First-principles data

cluster of 6 Ag atoms on α-cristobalite SiO2(101) with 4.9 surface F per nm², lowest-energy 3D or upright configuration
functional: r2SCAN+rVV10
d_min(Ag-Ag) in the cluster: 2.65 Å
shortest distance to a surface O atom: 2.80 Å
cluster charge by Bader (QTAIM) partitioning: 0.16 e
net Hirshfeld spin moment of the cluster: 0.0 μ_B
adhesion energy of the cluster to the support, without cluster relaxation energy (positive = attractive): 0.80 eV

supported Ag_6 cluster on bare TiN(100), lowest-energy flat-lying configuration
functional: r2SCAN+rVV10
d_min(Ag-Ag) in the cluster: 2.71 Å
shortest distance to a surface N atom: 2.66 Å
cluster charge by Bader (QTAIM) partitioning: -0.83 e
net Hirshfeld spin moment of the cluster: 0.0 μ_B
adhesion energy of the cluster to the support, without cluster relaxation energy (positive = attractive): 5.16 eV

Ag_6 on Ru(0001)-(2×2)-O (0.25 ML, hcp sites), lowest-energy 3D or upright configuration
functional: r2SCAN+rVV10
remark: the slab's magnetism may be an artefact
d_min(Ag-Ag) in the cluster: 2.70 Å
shortest distance to a surface Ru atom: 2.76 Å
cluster charge by Bader (QTAIM) partitioning: 0.43 e
net Hirshfeld spin moment of the cluster: 0.0 μ_B
adhesion energy of the cluster to the support, without cluster relaxation energy (positive = attractive): 8.74 eV

Ag_2 cluster on uncovered β-Si3N4(0001), lowest-energy flat-lying configuration
functional: r2SCAN+rVV10
remark: the surface is metastable, as it has a lower form; the flat form isn't level
d_min(Ag-Ag) in the cluster: 2.87 Å
shortest distance to a surface N atom: 2.22 Å
cluster charge by Bader (QTAIM) partitioning: 0.39 e
net Hirshfeld spin moment of the cluster: 0.0 μ_B
adhesion energy of the cluster to the support, without cluster relaxation energy (positive = attractive): 3.66 eV

cluster of 3 Ag atoms on a 4H-SiC(0001) surface whose top-layer Si atoms are each terminated by a single H, lowest-energy 3D or upright configuration
functional: r2SCAN+rVV10
d_min(Ag-Ag) in the cluster: 2.61 Å
shortest distance to a surface H atom: 1.97 Å
cluster charge by Bader (QTAIM) partitioning: 0.14 e
net Hirshfeld spin moment of the cluster: 0.5 μ_B
adhesion energy of the cluster to the support, without cluster relaxation energy (positive = attractive): 0.92 eV

6-atom Ag cluster on hydroxylated α-Al2O3(0001), with 15.3 bridging OH per nm², lowest-energy 3D or upright configuration
functional: r2SCAN+rVV10
d_min(Ag-Ag) in the cluster: 2.65 Å
shortest distance to a surface O atom: 2.33 Å
cluster charge by Bader (QTAIM) partitioning: -0.01 e
net Hirshfeld spin moment of the cluster: 0.0 μ_B
adhesion energy of the cluster to the support, without cluster relaxation energy (positive = attractive): 2.35 eV

2-atom silver cluster on the (111) surface of aluminum, lowest-energy flat-lying configuration
functional: r2SCAN+rVV10
d_min(Ag-Ag) in the cluster: 2.77 Å
shortest distance to a surface Al atom: 2.60 Å
net Hirshfeld spin moment of the cluster: 0.0 μ_B
adhesion energy of the cluster to the support, without cluster relaxation energy (positive = attractive): 3.49 eV

4-atom silver cluster on the (110) surface of tungsten, lowest-energy flat-lying configuration
functional: r2SCAN+rVV10
d_min(Ag-Ag) in the cluster: 2.89 Å
shortest distance to a surface W atom: 2.70 Å
cluster charge by Bader (QTAIM) partitioning: -0.76 e
net Hirshfeld spin moment of the cluster: 0.0 μ_B
adhesion energy of the cluster to the support, without cluster relaxation energy (positive = attractive): 8.63 eV

cluster of 3 Ag atoms on the clean W termination of WC(0001), lowest-energy flat-lying configuration
functional: r2SCAN+rVV10
d_min(Ag-Ag) in the cluster: 2.84 Å
shortest distance to a surface W atom: 2.74 Å
cluster charge by Bader (QTAIM) partitioning: -0.69 e
net Hirshfeld spin moment of the cluster: 0.0 μ_B
adhesion energy of the cluster to the support, without cluster relaxation energy (positive = attractive): 6.65 eV

Ag cluster with 4 atoms on H-covered Si(111), at one H per top Si atom, lowest-energy 3D or upright configuration
functional: r2SCAN+rVV10
d_min(Ag-Ag) in the cluster: 2.60 Å
shortest distance to a surface H atom: 1.81 Å
cluster charge by Bader (QTAIM) partitioning: 0.04 e
net Hirshfeld spin moment of the cluster: 0.0 μ_B
adhesion energy of the cluster to the support, without cluster relaxation energy (positive = attractive): 1.38 eV

a 5-atom Ag cluster on Ta(110), lowest flat-lying form
functional: r2SCAN+rVV10
d_min(Ag-Ag) in the cluster: 2.87 Å
shortest distance to a surface Ta atom: 2.76 Å
cluster charge by Bader (QTAIM) partitioning: -2.01 e
net Hirshfeld spin moment of the cluster: 0.0 μ_B
adhesion energy of the cluster to the support, without cluster relaxation energy (positive = attractive): 12.81 eV

clean Ta-terminated θ-TaN(0001) surface with an adsorbed Ag_4 cluster, lowest-energy 3D or upright configuration
functional: PBEsol
d_min(Ag-Ag) in the cluster: 2.72 Å
shortest distance to a surface Ta atom: 2.78 Å
cluster charge by Bader (QTAIM) partitioning: -1.14 e
net Hirshfeld spin moment of the cluster: 0.0 μ_B
adhesion energy of the cluster to the support, without cluster relaxation energy (positive = attractive): 8.46 eV

5-atom silver cluster on the (111) surface of copper, lowest-energy 3D or upright configuration
functional: r2SCAN+rVV10
d_min(Ag-Ag) in the cluster: 2.76 Å
shortest distance to a surface Cu atom: 2.56 Å
cluster charge by Bader (QTAIM) partitioning: -0.05 e
net Hirshfeld spin moment of the cluster: 0.0 μ_B
adhesion energy of the cluster to the support, without cluster relaxation energy (positive = attractive): 7.78 eV

a 5-atom Ag cluster on Ti(0001), lowest flat-lying form
functional: PBEsol
remark: the program warned about an electronic state; the slab's magnetism may be an artefact
d_min(Ag-Ag) in the cluster: 2.92 Å
shortest distance to a surface Ti atom: 2.71 Å
net Hirshfeld spin moment of the cluster: 0.0 μ_B
adhesion energy of the cluster to the support, without cluster relaxation energy (positive = attractive): 10.35 eV

Ag cluster with 5 atoms on a free-standing MoS2 single layer containing V_S at one in 16 top S sites, lowest-energy flat-lying configuration
functional: r2SCAN+rVV10
remark: the flat form isn't level
d_min(Ag-Ag) in the cluster: 2.68 Å
shortest distance to a surface S atom: 2.65 Å
cluster charge by Bader (QTAIM) partitioning: 0.72 e
net Hirshfeld spin moment of the cluster: 0.7 μ_B
adhesion energy of the cluster to the support, without cluster relaxation energy (positive = attractive): 3.76 eV

4-atom silver cluster on the (0001) surface of cobalt, lowest-energy flat-lying configuration
functional: RPBE
d_min(Ag-Ag) in the cluster: 2.91 Å
shortest distance to a surface Co atom: 2.63 Å
cluster charge by Bader (QTAIM) partitioning: -0.14 e
net Hirshfeld spin moment of the cluster: 0.0 μ_B
adhesion energy of the cluster to the support, without cluster relaxation energy (positive = attractive): 4.37 eV

a 2-atom Ag cluster on monolayer WS2, lowest flat-lying form
functional: r2SCAN+rVV10
d_min(Ag-Ag) in the cluster: 2.58 Å
shortest distance to a surface S atom: 2.70 Å
cluster charge by Bader (QTAIM) partitioning: 0.23 e
net Hirshfeld spin moment of the cluster: 0.0 μ_B
adhesion energy of the cluster to the support, without cluster relaxation energy (positive = attractive): 0.82 eV

a 2-atom Ag cluster on monolayer WSe2, lowest heaped or upright form
functional: r2SCAN+rVV10
d_min(Ag-Ag) in the cluster: 2.54 Å
shortest distance to a surface Se atom: 2.64 Å
cluster charge by Bader (QTAIM) partitioning: 0.00 e
net Hirshfeld spin moment of the cluster: 0.0 μ_B
adhesion energy of the cluster to the support, without cluster relaxation energy (positive = attractive): 0.78 eV

6-atom Ag cluster on the bare m-HfO2(-111) surface, lowest-energy flat-lying configuration
functional: r2SCAN+rVV10
remark: the flat form isn't level
d_min(Ag-Ag) in the cluster: 2.56 Å
shortest distance to a surface O atom: 2.18 Å
cluster charge by Bader (QTAIM) partitioning: 0.11 e
net Hirshfeld spin moment of the cluster: 0.0 μ_B
adhesion energy of the cluster to the support, without cluster relaxation energy (positive = attractive): 3.49 eV